First-principles data

## Ge2Ru3O10 (space group P-421m)
r2SCAN results
shear modulus of elasticity: 126 GPa
Young's modulus: 324 GPa

## Ga7AlP8 (space group No. 216), (110)-oriented surface
r2SCAN results
surface energy γ: 0.93 J/m²

## Mg3CdTe4 (space group No. 31), (010)-oriented surface, against: water
r2SCAN+rVV10 results
remark: about 0.4 eV less on a face of like energy
IE (semilocal DFT): 6.06 eV
semilocal electron affinity χ = E_vac − EC: 3.32 eV

## Zr3V2Si3C (space group P63/mcm)
r2SCAN results
bulk modulus B: 151 GPa

## KAgIn2S4 (space group No. 28)
r2SCAN+rVV10 results
formation energy from the elements: -0.68 eV/atom

## Sc2NiSi6 (space group No. 65)
r2SCAN results
magnetic moment: 0.00 μB/atom

## TlAgZn14S16 (space group No. 8)
r2SCANh results
theoretical band-gap energy: 1.63 eV

## ScGaN2 (space group No. 33)
r2SCAN results
magnetic moment: 0.00 μB/atom

## Y2CClF (space group No. 156)
r2SCAN+rVV10 results
shear modulus of elasticity: 45 GPa
Young's modulus: 113 GPa

## NaCoTiO4 (space group No. 2), (021)-oriented surface, spin-restricted
r2SCAN results
surface energy γ: 1.23 J/m²

## Rb2VSe3 (space group No. 63), (112)-oriented surface
r2SCAN+rVV10 results
surface energy γ: 0.30 J/m²

## Zn2TiO4 (space group I-42d), interstitial H
derived from HSE06, and from the study of a defect (r2SCAN, against HSE06's band edges, with one trapped carrier's self-interaction removed), and from the study of a defect (r2SCAN, against HSE06's band edges) results
defect formation energy of hydrogen in the +1 charge state at the hydrogen donor transition level: 1.68 eV

## Ta11W5Sn (space group No. 129), spin-restricted
r2SCAN+rVV10 results
volume: 17.6 Å³ per atom

## Sc2ZnS (space group No. 63)
r2SCAN results
mass density: 4.21 g/cm^3
E_compound − E_competing phases: 21 meV/atom
cohesive energy Ec: 4.36 eV/atom
D(EF): 0.58 per eV per atom

## Ni4Th3O4 (space group I4/mmm)
r2SCAN results
volume: 15.2 Å³ per atom

## Sr3Th3F16 (space group P31m)
r2SCAN+rVV10 results
mass density: 6.65 g/cm^3
cohesive energy Ec: 6.01 eV/atom

## KNiBO3 (space group No. 198)
r2SCAN+U results
largest site-resolved magnetic moment: 1.69 μB
μ0M: 0.00 T
energetic preference for ferromagnetism over the lowest-lying alternative ordering: -65 meV per magnetic atom

## LuSI (space group No. 59), (001)-oriented surface
r2SCAN results
surface energy γ: 0.02 J/m²

## La2YThN4 (space group No. 166)
PBEsol results
bulk modulus B: 152 GPa

## CsSc5Hf2S12 (space group No. 12)
r2SCAN+rVV10 results
volume: 25.3 Å³ per atom

## Al2CCl2 (space group No. 166)
r2SCAN+rVV10 results
volume: 16.9 Å³ per atom

## tristrontium silicate (space group No. 130)
r2SCAN results
mass density: 4.72 g/cm^3
cohesive energy Ec: 5.91 eV/atom

## Al3NbN4 (space group No. 194)
DD-r2SCANH with spin-orbit coupling results
DD-r²SCANH Eg(min. direct) − Eg(fundamental): 0.10 eV

## Na6Ba3Zr26N39 (space group No. 143)
r2SCAN results
shear modulus of elasticity: 61 GPa
Young's modulus: 159 GPa

## Ir6BeZnGa4 (space group No. 99)
PBEsol results
mass density: 15.83 g/cm^3
E_compound − E_competing phases: 14 meV/atom
D(EF): 0.16 per eV per atom

## LiTlBa2Mg4Cr2O8(PO4)4 (space group No. 146)
r2SCAN results
mass density: 4.17 g/cm^3
E_compound − E_competing phases: 59 meV/atom
cohesive energy Ec: 5.24 eV/atom

## Al23VTe14S22 (space group No. 1)
r2SCAN+rVV10 results
theoretical Eg^dir: 0.96 eV

## Gd15Ti9O40 (space group No. 6)
HSE06 results
theoretical band-gap energy: 2.66 eV

## Sc2ZrNi2 (space group No. 12), N_i
r2SCAN results
binding energy for single-N insertion: 3.84 eV
relaxation volume Ω_rel of an interstitial nitrogen atom: -3.0 Å³
change in total magnetization of the cell upon insertion of one N atom: -0.06 μB

## Ti9S10 (space group No. 8)
r2SCAN results
mass density: 4.18 g/cm^3
E_compound − E_competing phases: 61 meV/atom
cohesive energy Ec: 5.35 eV/atom
D(EF): 0.33 per eV per atom

## Ti8OsSi15O48 (space group No. 1)
r2SCANh results
theoretical electronic band gap Eg with SOC included: 2.01 eV
mass density: 3.48 g/cm^3
E_compound − E_competing phases: 62 meV/atom

## Ba15GdSc16O40 (space group No. 6)
r2SCAN results
formation energy from the elements: -3.42 eV/atom